1. SiH₃N(C(CH₃)(NCH(CH₃)₂))(CH(CH₃)₂) adsorbed on the Co(0001) surface: optB88-vdW//rev-vdW-DF2 (remark: the same calculation in rev-vdW-DF2 missed its lab check; some starts fell apart, so it may be short-lived) adsorption energy ΔE_ads (exothermic negative) -0.71 eV, E_f (vs. CH₄(g), NH₃(g), SiH₄(g), H₂(g)) 5.65 eV